At the PET-OMat-S (machine-learned potential) level, NbAg4 (R-3m) shows a bulk modulus of 99 GPa.
At the r2SCAN meta-GGA level, triclinic HgPb$_{3}$Te$_{4}$ (P1) (P1 order with 46% unlike pairs) shows an energy of formation of -0.4 eV/atom.
According to HSE03, TiHfMn4 (P-3m1) has a density of states within about 0.4 eV of the Fermi level of 0.741 states/eV per atom.
According to r2SCAN meta-GGA, monoclinic Al$_{2}$WTi$_{2}$ (C2/m) has a lattice constant a of 12.90 Å, a lattice constant b of 4.474 Å, a lattice constant c of 2.815 Å, a density of 6.953 g/cm³, a mean distance to the nearest neighbour of 2.644 Å and a β of the conventional cell of 101.4 °.
According to PBEsol+SOC, VPbGe (P3112) has a calculated band gap of 0.0 eV.
According to SevenNet-0 (machine-learned potential), Mo2Cr3 (I4/mmm) has a volume of 13 Å³/atom.
At the HSE06 hybrid DFT level, SrRhIrGe2 (I-4m2) shows a calculated band gap of 0.0 eV.
According to DFT (PBEsol), tetragonal Y$_{2}$O$_{2}$Te (I4/mmm) (+2% biaxial strain in the (110) plane) has a volume of 19 Å³/atom.
At the r2SCAN meta-GGA level, Nb5Fe4Au (P4/mmm) (remark: doubtful) shows a bulk modulus of 173 GPa.
According to DFT (PBEsol), MgCd4Zn3Te8 (P3m1) has a mean electron mass of 0.08 m_e.
According to PBEsol+DMFT, monoclinic MnCuNaSe$_{2}$ (Cm) (+1.6% biaxial strain in the (001) plane) has a largest lasting moment of a d shell in the paramagnet of 4.760 μB and a largest instantaneous moment of a d shell of 4.786 μB.
At the r2SCAN meta-GGA level, tetragonal SnTlFe$_{6}$ (P4/mmm) (spins alternating (100) planes) (remark: doubtful) shows a volume of 15 Å³/atom.
According to r2SCAN meta-GGA, cubic AlCr (Fd$\bar{3}$m) (+3% biaxial strain in the (110) plane) has a net moment of 0.0 μB/atom.
According to r2SCAN meta-GGA, hexagonal Pt$_{6}$CrNb (P$\bar{6}$m2) (remark: doubtful: two programs disagree under PBEsol) has a density of states within about 0.2 eV of the Fermi level of 0.847 states/eV per atom.
At the MACE-MPA-0 (machine-learned potential) level, Li2Ba7Cd2P12O40 (P-1) (remark: without LO-TO splitting) shows a top optical phonon of 1166 cm-1.
At the DFT (PBEsol) level, TiP (Fm-3m) shows a volume of 15 Å³/atom.